formula & symmetry & system & functional & highest long-lived on-site d-electron moment in the paramagnetic (PM) phase [μB] & maximum instantaneous local moment of a d shell [μB] \\
\hline
rhombohedral RbCrSe$_2$(11-20) slab & R-3m & 7.6 Å film & PBEsol+DMFT & 3.269 & 3.459 \\